Computed values

We ran r2SCAN+rVV10 on a top Sn atom (originally bonded to 5 O and 1 F) carrying 2 H (the surface has 2 F fewer) on fluorinated rutile SnO2(110), with 9.3 F per nm² (1.29 nm² cell) (remark: a state may be metastable; sensitive to the slab's thickness) and found that its net Bader charge on the Sn atom is 2.22 e, its overall QTAIM (Bader) charge of the ligands is -0.71 e, its outward displacement Δz of the tin atom is 0.02 Å, its shortest surface bond of the Sn atom is 2.03 Å and its remaining surface coordination of the Sn atom, ligands excluded is 4.
When Sn on Dy's site in Dy2O3 [Ia-3] (on the 8a site with 6 O neighbours at a mean 2.28 Å) is calculated with r²SCAN, the Q$_{Bader}$(Sn), q = +1 is 2.52 e and the Q$_{Bader}$(Sn), q = -1 is 1.40 e.
When Sn on S's site in 3R-MoS2 [R3m] (on the 3a site with 3 Mo neighbours at a mean 2.40 Å) is calculated with r2SCAN+rVV10 (remark: this charge state isn't settled), the Q$_{Bader}$(Sn), q = +1 is 0.78 e and the Q$_{Bader}$(Sn), q = 0 is 0.64 e.
We ran r²SCAN on a substitutional Sn impurity at the Al site in Y$_3$Al$_5$O$_{12}$ garnet (site 16a, first coordination shell 6 × O, average site–O distance 1.92 Å) (remark: this charge state isn't settled) and found that its Q$_{Bader}$(Sn), q = +1 is 2.62 e and its Q$_{Bader}$(Sn), q = -1 is 1.45 e.